Computed values

[DD-r2SCANH] C₆Br₈O₄ in #2, pressurized to 3 GPa: theoretical minimum direct band gap = 4.176 eV
[RS-DDH] Ca5Bi2O2 in P4/mmm, +2.4% biaxial strain in the (001) plane: theoretical minimum direct band gap = 1.426 eV, 50th-percentile optical transition energy = 4.240 eV
[hybrid DFT (HSE06)] Rb3NbO4 in I-42m, +4.5% biaxial strain in the (100) plane, other dimensions held: theoretical minimum direct band gap = 4.421 eV, strain energy E_s = 17.53 meV per atom, ⟨σ_∥⟩ (tension positive) = 2.377 GPa
[DFT (PBEsol)] BaSe2Mo2O11 in Cmc21, +2.25% biaxial strain in the (010) plane, other dimensions held: theoretical minimum direct band gap = 2.469 eV